BaAu2Sb2 (P21/m) / LDA / theoretical energy band gap 0.00 eV
NaAlGeO4 (I-4) / PBEsol (remark: doubtful) / hole effective mass (harmonic mean over directions) 3.216 m_e
WV (Pm-3m) / r2SCAN / cell volume per atom 14.4 A^3/atom
TiRhZn (P4mm) / HSE06 / cell volume per atom 14.6 A^3/atom
Au5Ag (P-62m), +0.75% shear deformation between [0001] and [11-20] / PBEsol (remark: without LO-TO splitting) / highest phonon wavenumber at q = 0 (without LO–TO splitting) 155 1/cm
AgLa2Y (I-4m2) / PET-MAD-S 1.6 (machine-learned potential) / lowest ω_opt(Γ) (< 0 if imaginary) -40.08 1/cm
Zr3Ti3CoSe2 (P-62m) / r2SCAN+rVV10 / density of states N(E) averaged over approximately E_F ± 0.2 eV 0.633 states/eV per atom
Mg2Hg2Se3Te (P3m1), +2% biaxial strain in the (0001) plane / r2SCAN / energy relative to the unstrained structure 5.631 meV per atom / mean biaxial stress (tension positive) 1.495 GPa
Ga4AlP4As (I-4m2) / PET-OMAD-S (machine-learned potential) / elastic stiffness constant C44 56.71 GPa / Voigt-Reuss-Hill Poisson ratio ν_VRH 0.261 / Vickers hardness H_V from an empirical formula 6.560 GPa / longitudinal wave speed c_L in a polycrystal 5.752 km/s / polycrystalline transverse sound velocity 3.273 km/s / θ_D from the mean sound velocity 394.7 K
VMnAl (I4mm) / HSE06 / θ_D from the mean sound velocity 658.7 K
Ga2BN2P (Imm2), +2% uniaxial strain along [001], other dimensions held / PBEsol / theoretical direct band gap 1.157 eV
CuAgIn2S2Se2 (P1) / PBEsol (remark: doubtful: the gap is so narrow that the bands may be crossed or inverted) / theoretical direct band gap 0.047 eV
NbWSi (Fmmm) / HSE06 / theoretical energy band gap 0.00 eV
MgZrO3 (R3c) / MS-B86bl / cell volume per atom 11.7 A^3/atom
GaB2N2P (I-4m2), (110)-plane biaxial strain: -0.5% / SCAN / energy relative to the unstrained structure 0.784 meV per atom / mean biaxial stress (tension positive) -2.411 GPa
ScZrV2Bi2 (I4mm) / r2SCAN / density of states N(E) averaged over approximately E_F ± 0.2 eV 0.685 states/eV per atom